First-principles data

We ran a symmetry test for piezoelectricity on tetragonal Ca$_{2}$CuFeO$_{3}$Se (P4/nmm, No. 129) and found that its maximum piezoelectric energy-harvesting FOM (e$_{31}$,f)²/(ε_0ε_r) is 0.0 GPa, its hydrostatic piezoelectric charge coefficient is 0.0 pC/N, its max. piezoelectric shear coefficient d$_{shear}$ is 0.0 pC/N and its max. thickness-shear k² is 0.0 %. When Mg3FeO4 (Pm-3m) is calculated with a symmetry test for piezoelectricity, the maximum piezoelectric energy-harvesting FOM (e$_{31}$,f)²/(ε_0ε_r) is 0.0 GPa, the hydrostatic piezoelectric charge coefficient is 0.0 pC/N, the max. piezoelectric shear coefficient d$_{shear}$ is 0.0 pC/N and the max. thickness-shear k² is 0.0 %. We ran a symmetry test for piezoelectricity on orthorhombic CaFeOSe (Pnma, No. 62) and found that its maximum piezoelectric energy-harvesting FOM (e$_{31}$,f)²/(ε_0ε_r) is 0.0 GPa, its hydrostatic piezoelectric charge coefficient is 0.0 pC/N, its max. piezoelectric shear coefficient d$_{shear}$ is 0.0 pC/N and its max. thickness-shear k² is 0.0 %. We ran a symmetry test for piezoelectricity on triclinic NiV$_{2}$Te$_{2}$O$_{10}$ (P$\bar{1}$, No. 2) and found that its maximum piezoelectric energy-harvesting FOM (e$_{31}$,f)²/(ε_0ε_r) is 0.0 GPa, its hydrostatic piezoelectric charge coefficient is 0.0 pC/N, its max. piezoelectric shear coefficient d$_{shear}$ is 0.0 pC/N and its max. thickness-shear k² is 0.0 %.